Calculated properties

[DFT-r2SCAN] Ta5W4Au [P4/mmm]: states at the Fermi level per eV per atom of its element (Ta 5d) = 0.83, states at the Fermi level per eV per atom of its element (W 5d) = 0.68, states at the Fermi level per eV per atom of its element (Au 5d) = 0.38